DFT results

PET-MAD-S 1.6 (machine-learned potential) predicts that magnesium germanium nitride (MgGeN2) (space group P3m1) ((0001) in-plane biaxial strain of -1%) has a V/N of 11.8 Å3/atom.
PBE+D3(BJ) predicts that ordered ZnTe0.75S0.25 (space group P-43m) ((001) in-plane biaxial strain of -2.4%) has a V/N of 25.6 Å3/atom.